{"compound": "Hf₂W", "space_group": "C2/m, monoclinic", "method": "DFT (PBEsol)", "mean distance between the tungsten site and the 8 closest atoms [Å]": 2.842}
{"compound": "W₂VSe₆", "space_group": "C2/m, monoclinic", "method": "rev-vdW-DF2", "mean distance between the tungsten site and the 8 closest atoms [Å]": 2.644}